Simulation summary

| Formula | Case | Method | Remark | Core-level Al 2p3/2 binding energy (from the vacuum level of the adsorbate-free surface, calibrated to one measured line) [eV] |
|---|---|---|---|---|
| bare α-Al2O3(0001) | surface Al atom (bonded to 3 O, and to N of the adsorbate; 0.3 Å above the adsorbate-free surface's top heavy atom; one of 3 alike) beside intact adsorbed Zr(NMe2)4, coverage 0.73 per nm² | r²SCAN ΔSCF on r²SCAN+rVV10 geometries | its lab check passed, but had no case like this; its calibration, in a metal, may not carry over | 78.04 |